Simulation summary

[PBEsol on HSE06 geometries] diamond cubic Si in Fd-3m, B on Si's site next to interstitial C, charge 0, spin 1/2, about C2v symmetry, nucleus: Si with 4 Si at 2.35 to 2.36 Å, 5.41 Å from the atom with the most spin, mean of 4 alike (remark: the isotropic part lacks core polarization): Fermi-contact hyperfine coupling a for silicon-29 = -14.0 MHz, ²⁹Si anisotropic hyperfine parameter b (with A∥ = a + 2b) = -0.94 MHz
[DD-PBE0 on HSE06 geometries] quartz (silicon(IV) oxide) in P3221, interstitial F (F_i), charge 0, spin 1/2, about C1 symmetry, nucleus: Si with 4 O at 1.61 to 1.62 Å, 6.52 Å from the atom with the most spin (remark: the isotropic part lacks core polarization): Fermi-contact hyperfine coupling a for silicon-29 = -0.87 MHz, ²⁹Si anisotropic hyperfine parameter b (with A∥ = a + 2b) = -0.17 MHz
[PBEsol on HSE06 geometries] β-trisilicon tetranitride in P63/m, O–vacancy defect pair (O_i–V_Si), charge +3, spin 1/2, about C1 symmetry, nucleus: Si with 4 N at 1.72 to 1.83 Å, 2.74 Å from the atom with the most spin (remark: the isotropic part lacks core polarization): Fermi-contact hyperfine coupling a for silicon-29 = -21.7 MHz, ²⁹Si anisotropic hyperfine parameter b (with A∥ = a + 2b) = -2.69 MHz
[DD-PBE0 on HSE06 geometries] 4H-carborundum, vacancy–P defect pair (V_C–P_C), 4H polytype, charge 0, spin 1/2, on the hexagonal site of C and the quasi-cubic site of C, about Cs symmetry, nucleus: Si with 4 C at 1.88 to 1.90 Å, 3.11 Å from the atom with the most spin, mean of 2 alike (remark: this charge is never the stable one; rough, as it's sensitive to the k-mesh; the isotropic part lacks core polarization): Fermi-contact hyperfine coupling a for silicon-29 = -8.19 MHz, ²⁹Si anisotropic hyperfine parameter b (with A∥ = a + 2b) = -2.37 MHz
[PBEsol on HSE06 geometries] zincblende Si0.5Ge0.5 in F-43m, missing Si atom (V_Si), an ordered alloy, charge -2, spin 1, about C3v symmetry, nucleus: Si with 4 Ge at 2.40 Å, 6.2 Å from the atom with the most spin, mean of 3 alike (remark: the ground state is unsure; the isotropic part lacks core polarization): Fermi-contact hyperfine coupling a for silicon-29 = -4.46 MHz, ²⁹Si anisotropic hyperfine parameter b (with A∥ = a + 2b) = -0.62 MHz
[r²SCAN on HSE06 geometries] sinoite (disilicon dinitride oxide), H–F defect pair (H_i–F_O), charge -1, spin 1/2, about Cs symmetry, nucleus: Si with 1 H at 1.76 Å, 3 N at 1.79 to 1.81 Å, 1 F at 1.90 Å and 1 Si at 2.47 Å, with the most spin, mean of 2 alike (remark: this charge is never the stable one; the isotropic part lacks core polarization): Fermi-contact hyperfine coupling a for silicon-29 = -283 MHz, ²⁹Si anisotropic hyperfine parameter b (with A∥ = a + 2b) = -24.3 MHz